Relaxed structures from a DFT study of Ce on Al's site in ScAl7N8 (Cm)

They can include metastable forms and reference structures, such as a clean host or a free molecule. Learned potentials proposed many of the starting structures, and made any amorphous part.

A periodic cell (Al27CeN32Sc4, charge +1), relaxed in r2SCAN with forces of up to 0.16 eV/Å left:
64
Lattice="-5.0116 6.3218 5.4805 5.0116 6.3218 -5.4805 -5.0257 6.3218 -5.484" pbc="T T T"
Al 0.119 11.011 -8.236
N -0.648 9.511 -7.42
Al -2.53 9.404 -7.341
Ce -2.504 12.644 -7.348
N -0.27 12.644 -7.286
Al 0.027 6.322 -5.462
Sc 4.989 6.322 -5.481
Al -4.989 9.483 -5.458
N -3.039 9.503 -5.481
Sc -0.02 9.508 -5.487
N 2.049 9.532 -5.522
Al -4.99 15.807 -5.459
N -3.04 15.785 -5.482
N 1.986 6.323 -5.438
N -3.086 12.645 -5.26
Al -2.471 7.887 -4.583
Al 2.545 7.982 -4.618
N -0.61 7.817 -4.546
N -5.61 7.995 -4.479
N -5.614 10.93 -4.463
Al -2.486 11.057 -4.461
N -0.596 11.18 -4.492
Al -2.487 14.232 -4.462
N -5.614 14.359 -4.463
N -5.61 17.294 -4.479
N 1.828 4.523 -2.874
N 1.829 8.122 -2.874
N -3.004 4.718 -2.76
Al -0.054 4.691 -2.785
N -3.004 7.928 -2.76
Al -4.892 7.956 -2.756
Al -0.054 7.954 -2.784
Al -4.994 11.037 -2.715
N -3.096 11.034 -2.676
Al 0.019 11.1 -2.725
Al -4.994 14.251 -2.715
N -3.095 14.255 -2.676
N -0.516 6.323 -1.958
Al -2.483 6.323 -1.865
N -5.66 9.456 -1.941
Al -7.542 9.564 -1.861
N -0.654 12.644 -1.928
N -0.538 3.132 -1.812
Al -2.431 3.164 -1.827
Al -2.431 9.482 -1.825
N -0.538 9.513 -1.812
Al -7.456 12.644 -1.828
N -5.54 12.644 -1.827
Al -2.529 12.645 -1.83
N -2.918 6.323 0.023
N -2.964 9.435 -0.041
Sc -5.033 9.459 -0.006
N -7.991 12.644 -0.018
Al -4.867 6.322 0.072
Sc -0.133 6.322 0.069
Al -2.467 10.986 0.863
Al -7.482 11.079 0.898
N -5.622 11.15 0.935
Al -2.455 4.711 0.965
N -5.608 7.786 0.99
Al -2.455 7.935 0.965
N -3.089 4.801 2.753
N -3.089 7.845 2.754
Al -4.993 7.867 2.757

A periodic cell (Al27CeN32Sc4, charge -1, atomic moments summing to 1.4 μB), relaxed in r2SCAN with forces of up to 0.15 eV/Å left:
64
Lattice="-5.0116 6.3218 5.4805 5.0116 6.3218 -5.4805 -5.0257 6.3218 -5.484" pbc="T T T"
Al 0.085 11.028 -8.234
Al -2.528 9.416 -7.36
N -0.642 9.5 -7.423
Ce -2.639 12.645 -7.257
N -0.238 12.644 -7.288
Al 0.036 6.323 -5.456
N 1.992 6.323 -5.453
Sc 4.982 6.323 -5.482
Al -4.973 9.513 -5.471
N -3.021 9.504 -5.482
Sc -0.007 9.499 -5.487
N 2.058 9.544 -5.529
Al -4.973 15.776 -5.471
N -3.021 15.785 -5.482
N -3.066 12.645 -5.058
N -0.618 7.816 -4.552
Al -2.473 7.89 -4.58
Al 2.554 7.987 -4.604
N -5.592 8.01 -4.504
N -5.616 10.938 -4.465
N -0.569 11.166 -4.481
N -5.616 14.351 -4.465
N -5.592 17.279 -4.504
Al -2.471 11.056 -4.43
Al -2.471 14.233 -4.43
N 1.807 4.442 -2.936
N 1.807 8.203 -2.936
N -3.035 4.702 -2.776
Al -0.034 4.698 -2.775
Al -4.926 7.939 -2.753
N -3.035 7.944 -2.776
Al -0.034 7.947 -2.774
Al -4.983 11.041 -2.731
Al 0.035 11.093 -2.722
Al -4.983 14.248 -2.731
N -3.088 11.013 -2.645
N -3.088 14.276 -2.645
N -0.63 6.322 -2.029
Al -2.542 6.323 -1.879
N -5.654 9.467 -1.942
Al -7.54 9.551 -1.88
N -0.648 12.644 -1.936
N -0.547 3.126 -1.816
Al -2.432 3.181 -1.822
Al -2.432 9.464 -1.822
N -0.547 9.519 -1.816
Al -7.444 12.644 -1.821
N -5.531 12.644 -1.824
Al -2.528 12.644 -1.836
N -2.943 6.323 0.029
Sc -0.077 6.323 -0.003
N -2.954 9.423 -0.048
Sc -5.019 9.468 -0.006
N -7.995 12.644 -0.017
Al -4.884 6.323 0.055
Al -2.457 10.98 0.877
Al -7.485 11.077 0.9
N -5.63 11.151 0.928
Al -2.448 4.724 0.962
N -5.58 7.802 1
Al -2.447 7.921 0.962
N -3.075 4.815 2.764
N -3.075 7.831 2.764
Al -4.976 7.874 2.759

A periodic cell (Al27CeN32Sc4, charge -3, atomic moments summing to 1.4 μB), relaxed in r2SCAN with forces of up to 0.26 eV/Å left:
64
Lattice="-5.0116 6.3218 5.4805 5.0116 6.3218 -5.4805 -5.0257 6.3218 -5.484" pbc="T T T"
Al 0.047 11.031 -8.239
Al -2.512 9.431 -7.357
N -0.627 9.481 -7.429
Ce -2.757 12.626 -7.27
N -0.271 12.641 -7.297
N 2.012 6.327 -5.476
Sc 4.979 6.343 -5.48
N -2.964 9.463 -5.467
Sc -0.023 9.486 -5.482
Al -4.921 9.624 -5.532
N 2.042 9.556 -5.545
Al -4.952 15.73 -5.491
N -3.002 15.811 -5.465
Al 0.056 6.316 -5.415
N -3.005 12.652 -5.01
Al -2.465 7.873 -4.556
Al 2.58 8.011 -4.615
N -0.61 7.806 -4.534
N -5.568 8.061 -4.54
Al -2.456 11.053 -4.455
N -0.547 11.156 -4.469
N -5.619 14.342 -4.462
N -5.567 17.268 -4.537
N -5.653 10.944 -4.426
Al -2.452 14.241 -4.444
N 1.835 4.387 -3
N 1.813 8.264 -2.981
N -3.072 4.704 -2.77
Al -4.977 7.941 -2.758
N -3.082 7.943 -2.775
Al 0.011 4.71 -2.662
Al -0.012 7.942 -2.744
Al -4.984 11.045 -2.725
N -3.089 11.005 -2.655
Al 0.043 11.085 -2.714
Al -4.982 14.234 -2.744
N -3.095 14.276 -2.653
N -0.731 6.354 -2.064
Al -2.581 6.328 -1.872
Al -7.523 9.536 -1.866
N -5.64 9.483 -1.915
Al -2.525 12.644 -1.866
N -0.645 12.637 -1.94
N -0.586 3.078 -1.844
Al -2.451 3.182 -1.833
Al -2.443 9.452 -1.837
N -0.565 9.531 -1.827
Al -7.435 12.643 -1.802
N -5.522 12.642 -1.795
Sc -0.043 6.276 -0.068
N -2.946 9.413 -0.066
Al -4.93 6.32 0.038
N -2.986 6.321 0.04
Sc -5.008 9.488 0.027
N -7.993 12.639 -0.003
Al -2.427 10.973 0.851
Al -7.474 11.085 0.928
Al -2.467 4.727 0.973
N -5.559 7.807 1.003
Al -2.441 7.911 0.96
N -5.618 11.157 0.981
N -3.074 4.82 2.791
N -3.066 7.822 2.777
Al -4.968 7.866 2.756

A periodic cell (Al27CeN32Sc4, charge -3, atomic moments summing to 2.4 μB), relaxed in r2SCAN with forces of up to 0.20 eV/Å left:
64
Lattice="-5.0116 6.3218 5.4805 5.0116 6.3218 -5.4805 -5.0257 6.3218 -5.484" pbc="T T T"
Al 0.055 11.042 -8.242
Al -2.513 9.442 -7.355
N -0.63 9.484 -7.425
Ce -2.682 12.641 -7.263
N -0.244 12.645 -7.286
N 2.001 6.323 -5.474
Sc 4.99 6.323 -5.456
N -3.007 9.473 -5.468
Sc -0.013 9.494 -5.487
Al -4.958 9.556 -5.487
N 2.053 9.563 -5.546
Al -4.958 15.733 -5.487
N -3.007 15.816 -5.468
Al 0.044 6.323 -5.437
N -3.039 12.645 -4.99
Al -2.468 7.877 -4.564
Al 2.558 8.006 -4.625
N -0.616 7.81 -4.536
N -5.599 8.04 -4.52
N -0.554 11.158 -4.465
N -5.63 14.346 -4.45
N -5.599 17.249 -4.52
N -5.63 10.943 -4.45
Al -2.457 11.054 -4.442
Al -2.457 14.235 -4.442
N 1.805 4.398 -2.987
N 1.805 8.246 -2.985
N -3.057 4.706 -2.774
Al -4.956 7.926 -2.761
N -3.056 7.939 -2.774
Al -0.014 4.706 -2.747
Al -0.015 7.94 -2.747
Al -4.977 11.048 -2.734
Al 0.045 11.092 -2.712
Al -4.977 14.241 -2.735
N -3.084 11.004 -2.646
N -3.084 14.285 -2.646
N -0.686 6.323 -2.055
Al -2.562 6.323 -1.871
Al -7.525 9.525 -1.874
N -5.642 9.483 -1.944
Al -2.517 12.645 -1.863
N -0.64 12.645 -1.927
N -0.561 3.114 -1.823
Al -2.439 3.192 -1.831
Al -2.439 9.453 -1.831
N -0.561 9.532 -1.823
Al -7.436 12.644 -1.812
N -5.523 12.645 -1.809
N -2.958 9.404 -0.066
Al -4.928 6.323 0.047
N -2.975 6.323 0.041
Sc -0.038 6.322 -0.041
Sc -5.023 9.474 -0.007
N -7.984 12.645 -0.016
Al -2.453 10.961 0.855
Al -7.48 11.091 0.916
N -5.628 11.157 0.944
Al -2.452 4.73 0.967
N -5.566 7.809 1.016
Al -2.452 7.915 0.967
N -3.067 4.815 2.78
N -3.067 7.83 2.78
Al -4.967 7.875 2.768

A periodic cell (Al27CeN32Sc4, charge -2, atomic moments summing to 1.9 μB), relaxed in r2SCAN with forces of up to 0.36 eV/Å left:
64
Lattice="-5.0116 6.3218 5.4805 5.0116 6.3218 -5.4805 -5.0257 6.3218 -5.484" pbc="T T T"
Al 0.061 11.031 -8.23
Al -2.519 9.427 -7.352
N -0.633 9.489 -7.419
Ce -2.695 12.643 -7.269
N -0.253 12.644 -7.287
N 2 6.323 -5.468
Sc 4.981 6.323 -5.481
Al -4.96 9.539 -5.482
N -3.01 9.481 -5.471
Sc -0.006 9.491 -5.481
N 2.057 9.551 -5.536
Al -4.96 15.75 -5.482
N -3.01 15.808 -5.471
Al 0.043 6.323 -5.443
N -3.031 12.645 -5.011
Al -2.473 7.882 -4.568
Al 2.561 7.995 -4.616
N -0.618 7.813 -4.542
N -5.588 8.018 -4.516
N -5.624 10.936 -4.458
N -0.556 11.158 -4.475
N -5.623 14.352 -4.458
N -5.587 17.271 -4.516
Al -2.461 11.051 -4.44
Al -2.46 14.238 -4.439
N 1.81 4.409 -2.968
N 1.81 8.236 -2.967
N -3.055 4.706 -2.772
Al -0.021 4.704 -2.753
N -3.056 7.939 -2.772
Al -0.022 7.942 -2.754
Al -4.951 7.935 -2.75
Al -4.978 11.044 -2.735
Al 0.042 11.091 -2.72
Al -4.978 14.245 -2.735
N -3.086 11.006 -2.646
N -3.086 14.283 -2.646
N -0.675 6.323 -2.054
Al -2.552 6.323 -1.874
Al -7.531 9.54 -1.871
N -5.644 9.478 -1.938
Al -2.525 12.645 -1.857
N -0.644 12.645 -1.938
N -0.557 3.117 -1.821
Al -2.438 3.188 -1.827
Al -2.438 9.458 -1.827
N -0.557 9.529 -1.822
Al -7.438 12.645 -1.813
N -5.524 12.645 -1.815
N -2.954 9.416 -0.056
Al -4.911 6.323 0.05
N -2.964 6.323 0.033
Sc -0.055 6.322 -0.031
Sc -5.017 9.475 -0.001
N -7.996 12.644 -0.012
Al -2.45 10.972 0.864
Al -7.484 11.085 0.913
N -5.629 11.154 0.939
Al -2.45 4.729 0.964
N -5.567 7.809 1.006
Al -2.45 7.916 0.964
N -3.07 4.817 2.775
N -3.07 7.828 2.774
Al -4.969 7.876 2.761

A periodic cell (Al27CeN32Sc4, atomic moments summing to 0.9 μB), relaxed in r2SCAN with forces of up to 0.12 eV/Å left:
64
Lattice="-5.0116 6.3218 5.4805 5.0116 6.3218 -5.4805 -5.0257 6.3218 -5.484" pbc="T T T"
Al 0.13 11.018 -8.232
Al -2.537 9.415 -7.356
N -0.646 9.512 -7.422
Ce -2.479 12.641 -7.324
N -0.148 12.644 -7.282
Al 0.031 6.323 -5.465
Sc 4.979 6.322 -5.479
Al -4.99 9.482 -5.458
N -3.041 9.505 -5.484
Sc -0.019 9.508 -5.486
N 2.049 9.54 -5.531
Al -4.989 15.806 -5.459
N -3.038 15.782 -5.486
N 1.989 6.323 -5.442
N -3.137 12.645 -5.168
N -0.617 7.814 -4.556
Al -2.471 7.892 -4.59
Al 2.535 7.992 -4.604
N -5.611 7.995 -4.478
N -5.618 10.923 -4.46
Al -2.495 11.071 -4.457
N -0.593 11.181 -4.489
Al -2.495 14.217 -4.453
N -5.618 14.365 -4.461
N -5.609 17.293 -4.479
N 1.799 4.47 -2.909
N 1.798 8.176 -2.91
N -2.995 4.699 -2.776
Al -0.047 4.695 -2.787
Al -4.88 7.948 -2.751
N -2.995 7.946 -2.775
Al -0.048 7.952 -2.789
Al -4.989 11.034 -2.718
N -3.092 11.027 -2.664
Al 0.022 11.097 -2.725
Al -4.989 14.254 -2.718
N -3.092 14.261 -2.662
N -0.558 6.324 -1.972
Al -2.526 6.323 -1.87
N -5.658 9.454 -1.941
Al -7.55 9.555 -1.878
N -0.653 12.645 -1.931
N -0.541 3.129 -1.809
Al -2.426 3.167 -1.826
Al -2.426 9.48 -1.826
N -0.541 9.516 -1.809
Al -7.456 12.645 -1.827
N -5.539 12.644 -1.831
Al -2.529 12.644 -1.829
N -2.962 9.428 -0.05
N -2.906 6.323 0.041
Sc -5.03 9.46 -0.005
N -7.999 12.644 -0.019
Al -4.849 6.323 0.069
Sc -0.141 6.322 0.059
Al -2.475 10.975 0.878
Al -7.482 11.075 0.891
N -5.628 11.153 0.926
Al -2.454 4.71 0.968
N -5.604 7.787 0.991
Al -2.453 7.936 0.968
N -3.086 4.809 2.758
N -3.085 7.838 2.759
Al -4.988 7.871 2.756

A periodic cell (Al27CeN32Sc4, charge +1), relaxed in r2SCAN with forces of up to 0.22 eV/Å left:
64
Lattice="-5.0116 6.3218 5.4805 5.0116 6.3218 -5.4805 -5.0257 6.3218 -5.484" pbc="T T T"
Al 0.021 11.045 -8.177
N -0.645 9.458 -7.414
Al -2.526 9.473 -7.326
Al -2.464 12.642 -7.308
N -0.548 12.642 -7.291
Ce -0.022 6.318 -5.474
N 2.282 6.32 -5.467
N 2.052 9.447 -5.467
Al -4.982 9.471 -5.472
N -3.059 9.506 -5.481
Sc -0.018 9.558 -5.474
N -2.994 12.642 -5.496
Al -4.981 15.814 -5.47
N -3.057 15.779 -5.48
N -5.627 10.938 -4.558
Al -2.491 11.092 -4.552
Al -2.491 14.192 -4.552
N -5.626 14.346 -4.558
Al 2.648 7.941 -4.509
N -5.521 8 -4.467
Al -2.564 7.958 -4.493
N -0.616 11.188 -4.493
N -5.521 17.286 -4.467
N -0.703 8.028 -4.349
Al -5.001 11.01 -2.829
Al 0.025 11.073 -2.751
Al -5 14.277 -2.829
N -3.102 4.716 -2.677
Al 0.028 4.697 -2.652
N 1.936 4.75 -2.734
Al -4.991 7.917 -2.696
N -3.102 7.926 -2.677
Al 0.029 7.946 -2.651
N 1.937 7.891 -2.733
N -3.09 11.061 -2.727
N -3.089 14.225 -2.727
N -5.648 12.643 -2.123
N -0.616 6.322 -1.97
N -0.558 12.642 -1.956
N -5.657 9.505 -1.934
Al -7.531 12.643 -1.924
Al -2.419 12.642 -1.889
Al -2.45 3.14 -1.808
N -0.539 3.114 -1.793
Al -2.512 6.321 -1.838
Al -7.537 9.491 -1.845
Al -2.448 9.503 -1.81
N -0.538 9.527 -1.79
Al -4.986 6.322 0.027
N -3.031 6.322 0.015
Sc -0.035 6.319 -0.006
Sc -5.029 9.407 0.006
N -2.959 9.517 0.011
Sc -10.032 12.642 -0.006
N -7.856 12.644 -0.007
Al -2.471 4.715 0.927
Al -2.471 7.928 0.927
N -5.627 7.777 0.987
Al -7.575 11.007 0.987
Al -2.363 11.021 0.972
N -5.715 10.934 1.131
N -3.098 4.729 2.727
Al -4.986 7.89 2.73
N -3.098 7.913 2.727

A periodic cell (Al27CeN32Sc4, charge -1, atomic moments summing to 1.5 μB), relaxed in r2SCAN with forces of up to 0.18 eV/Å left:
64
Lattice="-5.0116 6.3218 5.4805 5.0116 6.3218 -5.4805 -5.0257 6.3218 -5.484" pbc="T T T"
Al 0.017 11.051 -8.163
N -0.67 9.487 -7.431
Al -2.535 9.482 -7.33
Al -2.474 12.643 -7.306
N -0.565 12.642 -7.293
Al -2.536 15.803 -7.33
N 2.476 6.321 -5.478
Sc -0.014 9.444 -5.486
Al -4.977 9.466 -5.467
N -3.066 9.503 -5.486
N 2.082 9.459 -5.47
N -2.971 12.643 -5.482
Al -4.977 15.819 -5.468
N -3.066 15.782 -5.486
Sc -5.043 12.643 -5.429
N -5.621 10.922 -4.552
Al -2.467 11.07 -4.556
Al -2.467 14.215 -4.555
N -5.622 14.364 -4.553
Al -2.576 7.923 -4.494
Al 2.669 7.944 -4.519
N -0.596 11.156 -4.53
N -5.499 8.014 -4.45
N -5.498 17.271 -4.449
N -0.77 8.035 -4.282
Al -5.024 11.01 -2.8
Al 0.028 11.055 -2.783
Al -5.024 14.275 -2.802
N -3.119 4.727 -2.653
Al 0.004 4.718 -2.655
N 1.925 4.761 -2.741
Al -4.995 7.911 -2.683
N -3.119 7.915 -2.653
Al 0.003 7.923 -2.656
N 1.925 7.88 -2.742
N -3.087 11.058 -2.731
N -3.087 14.228 -2.731
N -5.698 12.644 -2.202
N -5.682 9.475 -1.952
N -0.534 12.643 -2.027
N -0.617 6.321 -1.886
Al -7.546 12.643 -1.916
Al -2.387 12.642 -1.9
Al -2.439 3.148 -1.812
N -0.531 3.11 -1.781
Al -2.507 6.321 -1.816
Al -2.44 9.494 -1.813
N -0.532 9.531 -1.782
Al -4.992 6.321 0.025
N -3.036 6.321 0.032
Sc -5.026 9.519 -0.007
N -2.931 9.506 0.01
N -7.947 12.643 -0.024
Ce -4.935 12.642 -0.036
Sc -0.091 12.642 -0.026
Al -2.466 4.712 0.931
Al -2.467 7.93 0.931
N -5.608 7.807 0.951
Al -7.587 11.04 0.987
Al -2.342 11.02 0.962
N -5.78 10.928 1.199
N -3.105 4.714 2.721
Al -4.983 7.908 2.697
N -3.106 7.928 2.721

A periodic cell (Al27CeN32Sc4, charge -3, atomic moments summing to 1.4 μB), relaxed in r2SCAN with forces of up to 0.31 eV/Å left:
64
Lattice="-5.0116 6.3218 5.4805 5.0116 6.3218 -5.4805 -5.0257 6.3218 -5.484" pbc="T T T"
Al -0.019 11.05 -8.156
N -0.678 9.498 -7.406
Al -2.537 9.487 -7.321
Al -2.477 12.642 -7.313
N -0.58 12.635 -7.288
Al -2.546 15.792 -7.323
Ce 0.148 6.332 -5.484
Sc 0.081 9.315 -5.476
N -3.108 9.495 -5.495
N 2.18 9.543 -5.508
N -2.939 12.642 -5.482
N -3.102 15.793 -5.487
Al -5.019 9.47 -5.442
Sc -5.003 12.638 -5.398
Al -5.01 15.818 -5.45
Al 2.575 7.944 -4.584
Al -2.43 11.039 -4.585
N -0.562 11.118 -4.562
Al -2.432 14.244 -4.581
Al -2.636 7.908 -4.497
N -5.583 10.941 -4.491
N -5.589 14.346 -4.515
N -5.547 8.009 -4.443
N -5.546 17.265 -4.435
N -0.872 8.036 -4.216
N -3.036 11.04 -2.775
Al 0.041 11.049 -2.808
N -3.056 14.245 -2.76
N -3.157 4.741 -2.652
N 1.912 4.763 -2.736
Al -5.037 7.9 -2.681
N 1.902 7.872 -2.733
Al -4.998 11.003 -2.694
Al -5.006 14.282 -2.745
Al -0.006 4.726 -2.647
N -3.165 7.9 -2.645
Al -0.013 7.917 -2.648
N -5.698 12.66 -2.176
N -0.508 12.647 -2.077
Al -2.364 12.638 -1.96
N -5.714 9.433 -1.943
Al -7.541 12.643 -1.891
N -0.516 3.109 -1.783
Al -2.419 3.172 -1.839
Al -2.52 6.321 -1.807
N -0.622 6.321 -1.843
Al -2.425 9.477 -1.838
N -0.517 9.539 -1.781
N -2.445 12.635 -0.089
Al -4.991 6.322 0.028
N -3.026 6.321 0.044
N -2.842 9.425 -0.023
Sc -4.942 9.656 -0.023
N -8.008 12.644 -0.034
Sc -0.184 12.638 -0.04
Al -2.426 4.735 0.943
N -5.581 7.842 0.923
Al -2.435 7.907 0.937
Al -2.426 11.013 0.897
Al -7.632 11.062 0.98
N -5.86 10.953 1.257
N -3.093 4.714 2.721
Al -4.969 7.921 2.67
N -3.091 7.929 2.72

A periodic cell (Al27CeN32Sc4, charge -3, atomic moments summing to 2.5 μB), relaxed in r2SCAN with forces of up to 0.30 eV/Å left:
64
Lattice="-5.0116 6.3218 5.4805 5.0116 6.3218 -5.4805 -5.0257 6.3218 -5.484" pbc="T T T"
Al -0.021 11.048 -8.159
N -0.691 9.501 -7.417
Al -2.542 9.483 -7.326
Al -2.475 12.643 -7.32
N -0.578 12.643 -7.294
Al -2.542 15.802 -7.326
Sc 0.086 9.344 -5.495
N -3.109 9.5 -5.498
N 2.19 9.544 -5.504
N -2.93 12.643 -5.488
N -3.109 15.785 -5.498
Ce 0.059 6.32 -5.434
Al -5.019 9.475 -5.443
Sc -4.995 12.643 -5.405
Al -5.019 15.81 -5.443
Al 2.582 7.949 -4.585
Al -2.424 11.041 -4.59
N -0.558 11.129 -4.563
Al -2.424 14.244 -4.589
Al -2.634 7.921 -4.5
N -5.579 10.95 -4.495
N -5.579 14.335 -4.495
N -5.544 8.018 -4.438
N -5.544 17.267 -4.438
N -0.865 8.074 -4.226
N -3.036 11.039 -2.779
Al 0.037 11.05 -2.809
N -3.036 14.247 -2.779
Al -0.009 4.713 -2.656
N 1.909 4.763 -2.738
Al -5.032 7.915 -2.678
Al -0.009 7.928 -2.656
N 1.909 7.879 -2.738
Al -4.987 11.021 -2.707
Al -4.988 14.265 -2.707
N -3.16 4.739 -2.646
N -3.159 7.903 -2.647
N -5.717 12.643 -2.167
N -0.521 12.643 -2.076
N -0.618 6.321 -1.862
N -5.702 9.462 -1.937
Al -7.548 12.643 -1.885
Al -2.382 12.643 -1.943
N -0.513 3.103 -1.779
Al -2.418 3.165 -1.84
Al -2.516 6.321 -1.812
Al -2.418 9.477 -1.84
N -0.513 9.538 -1.779
N -2.462 12.643 -0.074
Al -4.98 6.321 0.02
N -3.02 6.321 0.04
N -2.822 9.419 -0.023
Sc -4.926 9.619 -0.015
N -8.013 12.643 -0.02
Sc -0.192 12.643 -0.04
Al -2.423 4.739 0.946
N -5.569 7.834 0.917
Al -2.423 7.903 0.946
Al -2.429 11.014 0.895
Al -7.646 11.042 0.981
N -5.877 10.89 1.254
N -3.098 4.718 2.722
Al -4.974 7.914 2.671
N -3.098 7.924 2.722

A periodic cell (Al27CeN32Sc4, charge -2, atomic moments summing to 0.8 μB), relaxed in r2SCAN with forces of up to 0.11 eV/Å left:
64
Lattice="-5.0116 6.3218 5.4805 5.0116 6.3218 -5.4805 -5.0257 6.3218 -5.484" pbc="T T T"
Al -0.008 11.067 -8.175
N -0.706 9.529 -7.452
Al -2.553 9.493 -7.342
Al -2.479 12.645 -7.319
N -0.573 12.648 -7.294
Al -2.54 15.801 -7.326
Sc 0.01 9.402 -5.534
Al -4.98 9.473 -5.453
N -3.072 9.503 -5.492
N 2.114 9.487 -5.468
N -2.955 12.645 -5.491
Al -5.001 15.81 -5.454
N -3.09 15.783 -5.491
Sc -5.023 12.644 -5.401
Al -2.446 11.065 -4.567
Al -2.444 14.229 -4.572
Al -2.576 7.919 -4.499
Al 2.666 7.956 -4.534
N -5.604 10.927 -4.521
N -0.585 11.149 -4.54
N -5.595 14.352 -4.504
N -5.527 17.278 -4.461
N -5.5 8.015 -4.448
N -0.779 8.029 -4.276
N 1.902 4.771 -2.756
N 1.919 7.882 -2.751
Al -5.012 11 -2.751
Al 0.03 11.047 -2.798
N -3.055 14.237 -2.756
Al -5 7.907 -2.682
N -3.123 7.905 -2.659
Al -0.001 7.918 -2.661
N -3.064 11.051 -2.745
Al -5.005 14.283 -2.723
N -3.145 4.729 -2.641
Al -0.015 4.72 -2.649
N -5.71 12.635 -2.183
N -5.695 9.448 -1.951
N -0.526 12.639 -2.043
N -0.618 6.324 -1.86
Al -7.551 12.642 -1.902
Al -2.38 12.65 -1.92
Al -2.435 3.148 -1.814
N -0.525 3.108 -1.77
Al -2.51 6.318 -1.806
Al -2.425 9.482 -1.824
N -0.52 9.527 -1.784
Al -4.991 6.324 0.029
N -3.029 6.316 0.041
N -2.871 9.448 -0.008
Sc -4.974 9.582 -0.02
N -7.972 12.641 -0.02
Ce -4.935 12.608 -0.036
Sc -0.122 12.646 -0.035
N -2.524 12.669 -0.025
Al -2.452 4.719 0.944
N -5.591 7.825 0.937
Al -2.442 7.912 0.945
Al -2.393 11.019 0.916
Al -7.616 11.037 0.991
N -5.836 10.919 1.238
N -3.104 4.716 2.726
Al -4.986 7.912 2.684
N -3.11 7.924 2.725

A periodic cell (Al27CeN32Sc4, charge -2, atomic moments summing to 2 μB), relaxed in r2SCAN with forces of up to 0.18 eV/Å left:
64
Lattice="-5.0116 6.3218 5.4805 5.0116 6.3218 -5.4805 -5.0257 6.3218 -5.484" pbc="T T T"
Al -0.006 11.045 -8.154
N -0.659 9.469 -7.408
Al -2.526 9.474 -7.322
Al -2.47 12.643 -7.312
N -0.572 12.643 -7.287
Al -2.526 15.811 -7.322
Ce 0.051 6.321 -5.468
Sc 0.04 9.367 -5.466
Al -5.001 9.462 -5.456
N -3.09 9.498 -5.49
N 2.139 9.515 -5.501
N -2.942 12.643 -5.48
Al -5.001 15.823 -5.456
N -3.09 15.787 -5.49
Sc -5.008 12.643 -5.424
Al 2.597 7.945 -4.568
Al -2.442 11.05 -4.572
Al -2.443 14.235 -4.572
Al -2.618 7.914 -4.497
N -5.602 10.937 -4.539
N -0.572 11.131 -4.547
N -5.602 14.348 -4.539
N -5.538 8.02 -4.433
N -5.538 17.266 -4.433
N -0.836 8.034 -4.227
Al -5.007 11.015 -2.792
N -3.07 11.045 -2.751
Al 0.043 11.054 -2.795
N -3.07 14.241 -2.752
Al -5.007 14.27 -2.792
N -3.145 4.737 -2.651
N 1.924 4.756 -2.731
Al -5.018 7.919 -2.673
N -3.146 7.905 -2.651
N 1.924 7.886 -2.731
Al 0.004 4.716 -2.642
Al 0.004 7.926 -2.642
N -5.674 12.642 -2.186
N -0.527 12.643 -2.061
N -0.615 6.321 -1.866
N -5.67 9.495 -1.927
Al -7.532 12.642 -1.898
Al -2.384 12.643 -1.932
N -0.52 3.1 -1.781
Al -2.428 3.165 -1.832
Al -2.515 6.321 -1.816
Al -2.428 9.477 -1.832
N -0.52 9.541 -1.781
N -2.492 12.643 -0.058
Al -4.989 6.321 0.025
N -3.031 6.321 0.033
N -2.872 9.448 -0.02
Sc -4.971 9.596 0.015
N -7.984 12.643 -0.03
Sc -0.166 12.643 -0.03
Al -2.447 4.728 0.926
N -5.584 7.833 0.934
Al -2.447 7.913 0.926
Al -2.414 11.019 0.912
Al -7.63 11.05 0.983
N -5.848 10.929 1.253
N -3.088 4.72 2.716
Al -4.968 7.909 2.685
N -3.088 7.921 2.717

A periodic cell (Al27CeN32Sc4, atomic moments summing to 0.9 μB), relaxed in r2SCAN with forces of up to 0.29 eV/Å left:
64
Lattice="-5.0116 6.3218 5.4805 5.0116 6.3218 -5.4805 -5.0257 6.3218 -5.484" pbc="T T T"
Al 0.022 11.038 -8.17
N -0.657 9.462 -7.423
Al -2.532 9.47 -7.328
Al -2.471 12.637 -7.307
N -0.556 12.636 -7.295
Al -2.532 15.804 -7.329
Ce 0.012 6.318 -5.471
N 2.41 6.315 -5.467
N 2.059 9.439 -5.471
Al -4.979 9.464 -5.469
N -3.064 9.502 -5.484
Sc -0.022 9.521 -5.48
N -2.986 12.639 -5.489
Al -4.98 15.809 -5.47
N -3.066 15.773 -5.486
N -5.63 10.927 -4.563
Al -2.486 11.078 -4.552
Al -2.487 14.199 -4.551
N -5.63 14.348 -4.562
Al -2.57 7.937 -4.497
Al 2.667 7.937 -4.511
N -5.505 8.005 -4.454
N -0.613 11.176 -4.506
N -5.505 17.267 -4.455
N -0.736 8.063 -4.315
Al -5.017 11.011 -2.822
Al 0.027 11.061 -2.764
Al -5.018 14.261 -2.821
N -3.107 4.712 -2.663
Al 0.012 4.69 -2.652
N 1.929 4.748 -2.737
Al -4.99 7.913 -2.688
N -3.107 7.918 -2.666
Al 0.013 7.94 -2.652
N 1.93 7.881 -2.738
N -3.092 11.056 -2.729
N -3.094 14.214 -2.728
N -5.683 12.635 -2.18
N -0.546 12.637 -1.992
N -0.614 6.315 -1.941
N -5.669 9.49 -1.943
Al -7.542 12.637 -1.914
Al -2.402 12.636 -1.888
Al -2.447 3.13 -1.813
N -0.539 3.1 -1.783
Al -2.507 6.316 -1.833
Al -2.448 9.498 -1.81
N -0.541 9.53 -1.784
Al -4.991 6.315 0.023
N -3.035 6.314 0.018
Sc -0.03 6.316 0.013
Sc -5.036 9.43 0
N -2.954 9.513 0.012
N -7.913 12.635 -0.009
Sc -0.05 12.635 -0.013
Al -2.473 4.704 0.925
Al -2.473 7.924 0.925
N -5.626 7.776 0.973
Al -7.583 11.013 0.985
Al -2.345 11.015 0.971
N -5.748 10.888 1.165
N -3.102 4.716 2.72
Al -4.986 7.891 2.715
N -3.104 7.914 2.72
